Simulation summary

hexagonal SrPt2Hg3 (space group P6/mmm, hexagonal) (shear strain of +1.12% between the [0001] and [11-20] directions) was studied in r²SCAN, where its minimum optical phonon frequency ω_min at the Γ point (imaginary modes negative) equals 10.32 1/cm.
triclinic CdPb3Ga4O10 (space group P1, triclinic) was studied in GGA-PBEsol, where its Voigt–Reuss–Hill shear modulus equals 28.30 GPa, its isotropic Young's modulus in the Voigt–Reuss–Hill (VRH) scheme equals 68.43 GPa, its Hill-averaged Poisson ratio equals 0.209, its polycrystalline P-wave velocity equals 3.254 km/s and its shear sound speed (polycrystalline) equals 1.974 km/s.
Within r²SCAN, In3GaP3As (space group Cm) is found to have an average volume per atom of 24.9 Å³/atom.
Within WC, NiAs-type SnCu (biaxially strained by +2.4% in the (10-10) plane) is found to have a theoretical energy gap of 0.00 eV.
trigonal Ga3AlN3As (space group P3m1, trigonal) (shear strain of +3.6% between the [1-100] and [11-20] directions) was studied in HISS+SOC, where its theoretical energy gap equals 0.00 eV.
monoclinic Sc2S3 (space group C2/m, monoclinic) (-0.75% [010] uniaxial strain) was studied in HSE06, where its theoretical min. direct gap equals 2.272 eV. In experiments on unstrained Sc2S3 (Fddd), the band gap is 2.8 eV.
rhombohedral In4GaP5 (space group R3m, rhombohedral) was studied in GFN1-xTB (tight binding), where its average volume per atom equals 25.6 Å³/atom.
TaIr2 (space group Cmcm) was studied in HSE06, where its DOS within ~0.2 eV of EF equals 0.434 states/eV per atom.
hexagonal AuSn (space group P6/mmm, hexagonal) was studied in GGA-PBEsol, where its DOS within ~0.2 eV of EF equals 0.493 states/eV per atom.
2H-TaSe2 (space group P6_3/mmc, hexagonal) (shear strain of +2.25% between the [1-100] and [0001] directions) was studied in rev-vdW-DF2, where its minimum optical phonon frequency ω_min at the Γ point (imaginary modes negative) equals 15.09 1/cm.
MgBiO3 (space group R-3) (+2% biaxial strain in the (10-10) plane) was studied in HISS (remark: without LO-TO splitting), where its highest-frequency Γ mode without LO–TO splitting equals 642 1/cm.
hexagonal MgTiAu2 (space group P6_3/mmc, hexagonal) was studied in GGA-PBEsol (remark: doubtful), where its ρ(300 K) equals 106.1 μΩ cm.
cubic Sc3AlN4 (space group Pm-3m, cubic) (under 15 GPa) was studied in r²SCAN, where its theoretical min. direct gap equals 0.689 eV.
orthorhombic Cl (space group Cmce, orthorhombic) (under 8 GPa) was studied in r2SCAN+D3(BJ), where its theoretical min. direct gap equals 2.509 eV.
Within r²SCAN, Ba2Ga2Al2Se7S (space group Cm) is found to have a max. Γ phonon freq. (computed cell) of 434.8 1/cm and an enthalpy of mixing ΔH_mix from the P4/nbm end members BaGaAlS4 and BaGaAlSe4 of 2.309 meV/atom.
Within GGA-PBEsol, KAgAlF6 (space group C2) is found to have a ΘD (elastic) of 262.9 K.